Ni4Bi3Sb (P-6m2) / PBEsol / DOS within ~0.4 eV of EF 0.601 states/eV per atom
Al8N5P3 (P3m1) / r2SCAN+D3(BJ) / DOS within ~0.4 eV of EF 0.235 states/eV per atom
HfCo5NiGe6 (Cmm2), at 5 GPa / WC / DOS within ~0.4 eV of EF 0.687 states/eV per atom / spin polarisation in the vicinity of the Fermi level 2.09 % / maximum spin magnetic moment on a single atom 0.166 μB
ordered InAs0.5Sb0.5 (P4mm), Pmm2 starting configuration / r2SCAN (remark: doubtful) / DOS within ~0.4 eV of EF 0.344 states/eV per atom
Hf2WMo3N6 (P3m1), at 6 GPa / TPSS / DOS within ~0.4 eV of EF 0.387 states/eV per atom
ordered NbW0.5Mo0.5S4 (Pmm2) / rev-vdW-DF2 (remark: doubtful: the average over energy may be far from the value at the Fermi level itself, and can even change the other way) / DOS within ~0.4 eV of EF 0.444 states/eV per atom
Ti2NbN3 (C2/m) / LDA / DOS within ~0.4 eV of EF 0.438 states/eV per atom
CrGa4 (C2/m), biaxial ε∥ = -2%, (001) plane / PBE / DOS within ~0.4 eV of EF 0.481 states/eV per atom / maximum spin magnetic moment on a single atom 2.234 μB / E_strain 5.336 meV per atom / ⟨σ∥⟩ (tension positive) -2.692 GPa
Ge7Sn5 (R3) / r2SCAN / DOS within ~0.4 eV of EF 0.055 states/eV per atom
ordered Ta1.5Nb0.5C (Cm) / r2SCAN / DOS within ~0.4 eV of EF 0.271 states/eV per atom / energy relative to the ordered P2/m structure -0.063 meV per atom
NbWHf2Ge8 (Pmmm) / AM05 / DOS within ~0.4 eV of EF 0.404 states/eV per atom
MnFe3Ni12 (P4/mmm) / PBEsol / DOS within ~0.4 eV of EF 0.841 states/eV per atom / spin polarisation in the vicinity of the Fermi level -38.38 % / maximum spin magnetic moment on a single atom 3.128 μB
W2B (Pbcn), on the lattice of W2C / AM05 / DOS within ~0.4 eV of EF 0.388 states/eV per atom
titanium aluminide (TiAl) (Pnma) / PBE / DOS within ~0.4 eV of EF 0.719 states/eV per atom
Na2LiSe3 (Cmcm), constrained to the Na2LiS3 lattice / PBE / DOS within ~0.4 eV of EF 0.278 states/eV per atom
TaNbCN (Cm), -3.6% uniaxial strain along [010], other dimensions held / PBEsol / DOS within ~0.4 eV of EF 0.368 states/eV per atom / E_strain 27.97 meV per atom / uniaxial tensile stress (negative in compression) -24.00 GPa
NbW2MoS8 (Pmm2) / TPSS / DOS within ~0.4 eV of EF 0.230 states/eV per atom
SbVTe4 (Pmn21), biaxial ε∥ = -3%, (001) plane / vdW-DF-C09 / DOS within ~0.4 eV of EF 0.672 states/eV per atom
NbWSe4 (C2/m), +2% biaxial strain in the (100) plane / vdW-DF2 (remark: doubtful) / DOS within ~0.4 eV of EF 0.473 states/eV per atom
TiSn3S4Te4 (C2/m), [100], [010] shear strain component = +5.4% / LDA / DOS within ~0.4 eV of EF 0.454 states/eV per atom
Ta5WC6 (C2/m) / PBEsol / DOS within ~0.4 eV of EF 0.341 states/eV per atom
V4Hf2C5 (R-3m) / AM05 / DOS within ~0.4 eV of EF 0.492 states/eV per atom
TaSiC2 (P3m1), +1.5% biaxial strain in the (0001) plane / LDA (remark: doubtful) / DOS within ~0.4 eV of EF 0.179 states/eV per atom
Mg3CuO4 (Pm-3m) / LAK / DOS within ~0.4 eV of EF 0.172 states/eV per atom
AgSi4 (Fmmm) / PBEsol / DOS within ~0.4 eV of EF 0.331 states/eV per atom / maximum zone-centre vibrational frequency of the computational cell 451.2 1/cm
Ti5MoN6 (C2/m), ε_[001] = -2.4%, uniaxial / SCAN / DOS within ~0.4 eV of EF 0.419 states/eV per atom
TaPt3S6Se2 (P2/m) / PBE (remark: doubtful) / DOS within ~0.4 eV of EF 0.334 states/eV per atom
Hf6CN5 (C2/m), +1.6% axial strain along [100] at fixed cross-section / PBEsol / DOS within ~0.4 eV of EF 0.255 states/eV per atom
CsW2O6 (Fd-3m), +1% biaxial strain in the (001) plane / PBEsol (remark: doubtful: the average over energy may be far from the value at the Fermi level itself, and can even change the other way) / DOS within ~0.4 eV of EF 0.507 states/eV per atom
ZrTi2N3 (C2/m), C2/m ordered phase / LAK / DOS within ~0.4 eV of EF 0.412 states/eV per atom
HfNb3O8 (C222) / PBEsol / DOS within ~0.4 eV of EF 0.401 states/eV per atom
CoNiSi4 (P4/nmm), [001], [100] shear strain component = +1.8% / RPBE / DOS within ~0.4 eV of EF 0.224 states/eV per atom / E_strain 1.327 meV per atom / stress in shear 1.750 GPa